gas-phase abstraction Sc(MeCp)3 + OH → Sc(cyclo[C(CH2)CHCHCHCH])(MeCp)2 + H2O
functional: ωB97M-V//ωB97X-D3(BJ)
Eckart tunneling factor at the highest transition state (100 °C): 1
Eckart tunneling factor at the highest transition state (200 °C): 1
Eckart tunneling factor at the highest transition state (300 °C): 1
Eckart tunneling factor at the highest transition state (400 °C): 1

the gas-phase abstraction ZrF4 + GeH3 → ZrF3 + GeH3F
functional: ωB97M-V//ωB97X-D3(BJ)
Eckart tunneling factor at the highest transition state (100 °C): 1
Eckart tunneling factor at the highest transition state (200 °C): 1
Eckart tunneling factor at the highest transition state (300 °C): 1
Eckart tunneling factor at the highest transition state (400 °C): 1

gas-phase silylation Ru(C2H5)Cp(CO)2 + SiH2Cl2 → Ru(SiHCl2)Cp(CO)2 + C2H6
functional: ωB97M-V//ωB97X-D3(BJ)
Eckart tunneling factor at the highest transition state (100 °C): 1
Eckart tunneling factor at the highest transition state (200 °C): 1
Eckart tunneling factor at the highest transition state (300 °C): 1
Eckart tunneling factor at the highest transition state (400 °C): 1

gas-phase reaction of Ga(CH$_{3}$)$_{3}$ with (CH$_{3}$)$_{3}$CNH$_{2}$ to form Ga((CH$_{3}$)$_{3}$CNH)(CH$_{3}$)$_{2}$ by proton transfer and CH$_{4}$ elimination
functional: ωB97M-V//ωB97X-D3(BJ)
Eckart tunneling factor at the highest transition state (100 °C): 7.4
Eckart tunneling factor at the highest transition state (200 °C): 3.1
Eckart tunneling factor at the highest transition state (300 °C): 2.1
Eckart tunneling factor at the highest transition state (400 °C): 1.7

gas-phase protolysis ScCp2Cl + HCOOH → Sc(HCOO)CpCl + CpH
functional: ωB97M-V//ωB97X-D3(BJ)
Eckart tunneling factor at the highest transition state (100 °C): 1
Eckart tunneling factor at the highest transition state (200 °C): 1
Eckart tunneling factor at the highest transition state (300 °C): 1
Eckart tunneling factor at the highest transition state (400 °C): 1

gas-phase reaction Ta(CH$_{3}$O)$_{5}$ + N$_{2}$H$_{4}$ → Ta(NH$_{2}$NH)(CH$_{3}$O)$_{4}$ + CH$_{3}$OH
functional: ωB97M-V//ωB97X-D3(BJ)
Eckart tunneling factor at the highest transition state (100 °C): 1
Eckart tunneling factor at the highest transition state (200 °C): 1
Eckart tunneling factor at the highest transition state (300 °C): 1
Eckart tunneling factor at the highest transition state (400 °C): 1

the gas-phase ligand exchange NbH2F3 + SiH4 → NbH3F2 + SiH3F
functional: ωB97M-V//ωB97X-D3(BJ)
Eckart tunneling factor at the highest transition state (100 °C): 1
Eckart tunneling factor at the highest transition state (200 °C): 1
Eckart tunneling factor at the highest transition state (300 °C): 1
Eckart tunneling factor at the highest transition state (400 °C): 1

gas-phase silylation Rh(MeCp)(chd) + SiH4 → Rh(SiH3)(chd) + MeCpH, MeCpH: 1-methylcyclopentadiene, chd: 1,3-cyclohexadiene
functional: ωB97M-V//ωB97X-D3(BJ)
Eckart tunneling factor at the highest transition state (100 °C): 1
Eckart tunneling factor at the highest transition state (200 °C): 1
Eckart tunneling factor at the highest transition state (300 °C): 1
Eckart tunneling factor at the highest transition state (400 °C): 1

the gas-phase protolysis Mo(CH3O)2F4 + CH3OH → Mo(CH3O)3F3 + HF
functional: ωB97M-V//ωB97X-D3(BJ)
Eckart tunneling factor at the highest transition state (100 °C): 1.1
Eckart tunneling factor at the highest transition state (200 °C): 1
Eckart tunneling factor at the highest transition state (300 °C): 1
Eckart tunneling factor at the highest transition state (400 °C): 1

the gas-phase reaction Ru(C2H5)Cp(CO)2 + Si(OH)(OSiH3)3 → Ru(OSi(OSiH3)3)Cp(CO)2 + C2H6, second reactant: a molecular model of a lone silanol; surface modeled: silica
functional: ωB97M-V//ωB97X-D3(BJ)
Eckart tunneling factor at the highest transition state (100 °C): 1.8
Eckart tunneling factor at the highest transition state (200 °C): 1.4
Eckart tunneling factor at the highest transition state (300 °C): 1.3
Eckart tunneling factor at the highest transition state (400 °C): 1.2

gas-phase NH$_{3}$ activation by CoH(PF$_{3}$)$_{3}$ through oxidative addition to yield CoH$_{2}$(NH$_{2}$)(PF$_{3}$)$_{3}$
functional: ωB97M-V//ωB97X-D3(BJ)
Eckart tunneling factor at the highest transition state (100 °C, quintet path): 1.1
Eckart tunneling factor at the highest transition state (200 °C, quintet path): 1.1
Eckart tunneling factor at the highest transition state (300 °C, quintet path): 1.1
Eckart tunneling factor at the highest transition state (400 °C, quintet path): 1